Calculated properties

ordered AlP0.5As0.25Sb0.25 (#82)
functional: LAK
computed largest gap near E_F: 1.867 eV
computed HOMO-LUMO gap: 1.867 eV

sodium tantalum sulfide Na3TaS4 (#121), (100)-oriented surface, 12.3 Å thick layer
functional: HISS
electron affinity χ: 2.95 eV

magnesium tin oxide MgSn7O8 (#38), 2D form, layer count 1
functional: DFT (LDA)
remark: doubtful: it includes the strain energy of another functional's geometry
E_form: -1.51 eV per atom

Pb3SSe2 (C2/c), neutral Se-on-Pb antisite (site 2 of 2), 36-atom cell
functional: DD-r2SCANH
computed largest gap near E_F: 0.788 eV
computed HOMO-LUMO gap: 0.788 eV